Simulation summary

* monoclinic Ag3Au3Ge10P12 (space group C2, no. 5): Boltzmann equation in r²SCAN+rVV10 proportion of κL due to wave-like phonon tunnelling at 300 K (Boltzmann equation, r2SCAN) 58.48 %, ratio of maximum to minimum directional lattice thermal conductivity at 300 K from the Boltzmann transport equation with the r2SCAN functional 1.13, smallest eigenvalue of the κL tensor at 300 K (r2SCAN-BTE) 0.51 W/(m·K), ⟨Γ/ω⟩ (phonon BTE, r2SCAN, 300 K) 6.93 %, κl,avg (300 K, phonon BTE, r2SCAN) 0.54 W/(m·K)